Au$_2$P$_3$ (C2/m, no. 12), substitutional palladium impurity at the gold site (Pd$_\text{Au}$) (2-fold site), 1 of 12 replaced by WC (remark: doubtful: it includes the strain energy of another functional's geometry) → substitution energy -0.24 eV
InSb$_3$Te$_6$, substitutional bismuth impurity at the tellurium site (Bi$_\text{Te}$) (site 5 of 6) in a sheet, 1 of 12 replaced by DFT (LDA) (remark: doubtful: it includes the strain energy of another functional's geometry) → substitution energy 0.63 eV
SrTiO3 (R3m), In substituting for Ti, 1 in 7 by r2SCAN+rVV10 (remark: doubtful) → substitution energy 7.49 eV
Hf$_2$TiC$_3$ (I4/mmm, no. 139), substitutional nitrogen impurity at the carbon site (N$_\text{C}$) (next to 5 Hf and 1 Ti), 1 of 15 replaced by PET-MAD-S 1.6 (machine-learned potential) → substitution energy -2.38 eV
SnSi4C5 (R3m), As substituting for C (site 3 of 5), 1 in 20 by DFT-PBEsol (remark: doubtful: it includes the strain energy of another functional's geometry) → substitution energy 2.24 eV
ordered Ge$_{0.375}$Si$_{0.625}$ (Pmm2, no. 25), substitutional antimony impurity at the germanium site (Sb$_\text{Ge}$) (site 1 of 3), 1 of 12 replaced by DFT-PBE (remark: doubtful: it includes the strain energy of another functional's geometry) → substitution energy 0.94 eV
ScAlTa$_2$O$_8$ (Imm2, no. 44), substitutional niobium impurity at the tantalum site (Nb$_\text{Ta}$) (site 2 of 2), 1 of 6 replaced by DFT-PBEsol → substitution energy 0.51 eV
ordered WSe$_{1.5}$Te$_{0.5}$ (P3m1, no. 156), substitutional phosphorus impurity at the tellurium site (P$_\text{Te}$), 1 of 4 replaced by MACE-MPA-0+D3(BJ) (machine-learned potential) → substitution energy -0.31 eV
ordered AlP$_{0.5}$As$_{0.5}$ (Cm, no. 8), substitutional germanium impurity at the arsenic site (Ge$_\text{As}$) (site 2 of 2), 1 of 12 replaced by DFT-r2SCAN (remark: doubtful: it includes the strain energy of another functional's geometry) → substitution energy 2.37 eV
ordered MoS$_{1.5}$Se$_{0.5}$ (P3m1, no. 156), substitutional phosphorus impurity at the sulfur site (P$_\text{S}$) (site 3 of 3), 1 of 12 replaced by PET-OMat-S+D3(BJ) (machine-learned potential) → substitution energy 1.46 eV
epsilon-Ag3Sn (Pmmn), Cd substituting for Ag (site 2 of 2), 1 in 24 by DFT-r2SCAN (remark: doubtful: it includes the strain energy of another functional's geometry) → substitution energy 0.12 eV
NaLaZr$_2$O$_6$ (Imm2, no. 44), substitutional bromine impurity at the oxygen site (Br$_\text{O}$) (site 2 of 3), 1 of 18 replaced by MACE-MPA-0 (machine-learned potential) → substitution energy 3.64 eV
PbSiC$_2$ (P$\bar{4}$m2, no. 115), substitutional indium impurity at the lead site (In$_\text{Pb}$), 1 of 8 replaced by DFT-PBE (remark: doubtful: it includes the strain energy of another functional's geometry) → substitution energy -0.65 eV
ordered W$_{0.5}$Mo$_{0.5}$Te$_2$ (Cm, no. 8), substitutional chromium impurity at the tungsten site (Cr$_\text{W}$), 1 of 6 replaced by rVV10 → substitution energy 0.04 eV
Zr2NbMoC4 (P-1), Si substituting for C (next to 2 Mo, 1 Nb and 3 Zr), 1 in 16 by PET-OMAD-S (machine-learned potential) → substitution energy 1.71 eV
delta-TiH$_2$ (Fm$\bar{3}$m, no. 225), substitutional nitrogen impurity at the hydrogen site (N$_\text{H}$), 1 of 16 replaced by SevenNet-l3i5 (machine-learned potential) → substitution energy -0.72 eV